First-principles data

Formula, Symmetry, Case, Method, net magnetic moment μ [μ_B/atom]
Fe10SiGe, C2/m, -, HSE06, 2.35
Co2PdPt5, I4/mmm, +1.2% uniaxial strain along [001], MS0, 0.79